Simulation summary

Calculations on Na₂LiTaS₄ in P4̄2m with DFT-HSE06 yield a calculated largest E_g near the Fermi energy of 4.204 eV and a calculated HOMO-LUMO gap of 4.204 eV.

With HISS, we obtain for a Sb atom occupying a Sn lattice site (site 1 of 2) in CsRbMgSn in Amm2 (substitution level 1/8) a calculated largest E_g near the Fermi energy of 0.301 eV and a max. atomic spin moment m_s of 0.043 Bohr magnetons.

Calculations on ordered Sr₀.₇₅Ca₀.₂₅HfO₃ in Pm with RS-DDH yield a calculated largest E_g near the Fermi energy of 6.556 eV and a calculated HOMO-LUMO gap of 6.556 eV.

Calculations on a P atom occupying a Se lattice site in ordered GeSe₀.₂₅Te₀.₇₅ in Cm (substitution level 1/4) with DFT-HSE06 yield a calculated largest E_g near the Fermi energy of 0.461 eV and a calculated HOMO-LUMO gap of 0.000 eV.

With DFT-PBEsol, we obtain for a Ti atom occupying a Sr lattice site in cubic perovskite SrSiO₃ (substitution level 1/8) a calculated largest E_g near the Fermi energy of 2.899 eV and a calculated HOMO-LUMO gap of 0.000 eV.

Calculations on Al₆N₅As in R3 with DFT-HSE06 yield a calculated largest E_g near the Fermi energy of 3.165 eV and a calculated HOMO-LUMO gap of 3.165 eV.

With mBEEF, we obtain for a P atom occupying a Te lattice site (next to 2 Be and 2 Zn) in BeZn₃Te₄ in P4̄m2 (substitution level 1/16) a calculated largest E_g near the Fermi energy of 2.148 eV and a calculated HOMO-LUMO gap of 0.000 eV.

With DFT-HSE06, we obtain for a Sn atom occupying an Ag lattice site (site 1 of 2) in Ag₃PSe₄ in Pmn2₁ (16.7% Sn-doped) a calculated largest E_g near the Fermi energy of 1.008 eV and a calculated HOMO-LUMO gap of 0.000 eV.